DFT results

Q: What does optB88-vdW give for WMoTe4 in P-6m2 (remark: without LO-TO splitting)?
A: The highest phonon wavenumber at q = 0 (without LO–TO splitting) is 271 1/cm.

Q: What does rVV10 give for WMoSTe3 in P3m1 (remark: without LO-TO splitting)?
A: The highest phonon wavenumber at q = 0 (without LO–TO splitting) is 360 1/cm.